copper (under 4.5 GPa pressure) was studied in PW91, where its density of states within about 0.2 eV of the Fermi level equals 0.297 states/eV per atom, its mean Fermi velocity equals 11.06 10⁵ m/s, its Drude plasma energy (mean over directions) equals 9.066 eV and its resistivity times mean free path, ρλ (mean over directions) equals 6.652 10⁻¹⁶ Ω m². In experiments on Cu (Fm-3m) at ambient pressure, the plasma energy is 8.76 eV (Drude fit to optical data).